DFT results

* a-Al2O3 with an OH site density of 7.2 sites/nm², WOCl4 adsorbed on a full inhibitor layer of aniline (bound by aniline + OH* → C6H6N* + H2O; 4.5 per nm²), 1.11 nm² supercell, gas pressure 10 Pa: transition-state theory on rev-vdW-DF2//r²SCAN+rVV10 (remark: not checked against measurements; one patch of a glass that a learned potential made; the slab has a lower form; with estimated vibrations) log10 θ_mol,eq (fractional, non-reactive) at 400 °C -10.2
* clean (111) surface of copper, tricarbonyl(trimethylenemethane)ruthenium adsorbed on a full inhibitor layer of 1-hexene (bound by BuCHCH2 → C6H11* + ½ H2; 2.7 per nm²), 1.48 nm² supercell, gas pressure 10 Pa: transition-state theory on rev-vdW-DF2//r²SCAN+rVV10 (remark: not checked against measurements; with estimated vibrations) log10 θ_mol,eq (fractional, non-reactive) at 250 °C -8.4
* a-SiO2 with an OH site density of 4.1 sites/nm², dicarbonyl(cyclopentadienyl)cobalt adsorbed on a full inhibitor layer of bis(dimethylamino)dimethylsilane (bound by SiMe2(NMe2)2 + H* → SiC4H12N* + C2H7N; 2.1 per nm²), less one molecule per cell,, 1.45 nm² supercell, gas pressure 10 Pa: transition-state theory on rev-vdW-DF2//r²SCAN+rVV10 (remark: not checked against measurements; one patch of a glass that a learned potential made; the reference layer relaxed to a lower form; the slab has a lower form; with estimated vibrations) log10 θ_mol,eq (fractional, non-reactive) at 250 °C -8.3
* a-Si3N4 with an areal density of 4.3 per nm² for NH2 and 4.3 per nm² for NH, bis(cyclopentadienyl)nickel adsorbed, 1.16 nm² supercell, gas pressure 10 Pa: transition-state theory on HSE06-D3(BJ)//r²SCAN+rVV10 (remark: not checked against measurements; one patch of a glass that a learned potential made; the slab has a lower form) log10 θ_mol,eq (fractional, non-reactive) at 250 °C -5.8
* bare W(110), tetrakis(ethylmethylamido)hafnium adsorbed on a full inhibitor layer of aniline (bound by aniline → C6H6N* + ½ H2; 2.7 per nm²), less one molecule per cell,, 1.48 nm² cell, gas at 10 Pa: transition-state theory on r²SCAN+rVV10 (remark: not checked against measurements; with estimated vibrations) log10 θ_mol,eq (fractional, non-reactive) at 250 °C -5.6
* clean (0001) surface of ruthenium, bis(acetylacetonato)dicarbonylruthenium adsorbed on a full inhibitor layer of acetic acid (bound by AcOH → C2H3O2* + ½ H2; 7.6 per nm²), 1.57 nm² supercell, gas pressure 10 Pa: transition-state theory on optB88-vdW//r²SCAN+rVV10 (remark: not checked against measurements; with estimated vibrations) log10 θ_mol,eq (fractional, non-reactive) at 250 °C -8.9
* Si(110) at 1 ML H coverage (one H on every top-layer Si), MoCl5 adsorbed, 1.25 nm² supercell, gas pressure 10 Pa: transition-state theory on optB88-vdW//r²SCAN+rVV10 (remark: not checked against measurements) log10 θ_mol,eq (fractional, non-reactive) at 250 °C -7.4
* amorphous HfO2 with 6.7 OH per nm², tris(methylcyclopentadienyl)yttrium adsorbed, 1.19 nm² cell, gas at 10 Pa: transition-state theory on r²SCAN+rVV10 (remark: not checked against measurements; crowded by its periodic images; one patch of a glass that a learned potential made) log10 θ_mol,eq (fractional, non-reactive) at 250 °C -0.9